{"compound": "C at the (221)[1-10] Σ9 STGB of fcc Ir", "system": "at interstitial sites, 2.25 atoms nm⁻² of solute", "method": "r2SCAN", "shortest carbon-iridium distance [Å]": 2.01, "net atomic charge of the C solute from Bader analysis [e]": -0.55, "change in grain boundary normal expansion with respect to the clean boundary [Å]": 0.08}